Computed values

Crystal	Space group	Case	Theory	Result	experiment
cubic Laves phase Co2Nb	-	Sb-on-Co substitution, 6.25% Sb doping	r²SCAN	density of states within about 0.4 eV of the Fermi level 1.347 states/eV per atom	-
zirconium dibromide	R-3, #148	-	PET-MAD-S 1.6 (machine-learned potential)	formation energy -1.55 eV per atom	ZrBr2 (trigonal): formation enthalpy -404.6 kJ/mol (298 K)
Sr5Ga2Bi	Fmmm	-	rev-vdW-DF2	density of states within about 0.4 eV of the Fermi level 0.841 states/eV per atom	-
KZrSe2F	P21/m	(010) surface, 3.8 Å film	LDA	ionization potential 6.00 eV	-
ordered Mg0.75Zn0.25O	Imm2, #44	neutral Cu at an interstitial site, supercell of 32 atoms	r²SCAN	theoretical widest gap near the Fermi level 1.683 eV; theoretical gap between filled and empty levels 0.000 eV	-
Co2Ni3Si10	Immm, #71	-	revTPSS	density of states within about 0.4 eV of the Fermi level 0.169 states/eV per atom	-
HfTaVC2	R3m	(11-20) surface, 7.8 Å film	MACE-MPA-0 (machine-learned potential)	surface energy 2.35 J/m²	-
Mg4Pt2Ag	R-3m	neutral Ag interstitial, 28-atom cell	PBEsol	density of states within about 0.4 eV of the Fermi level 0.336 states/eV per atom	-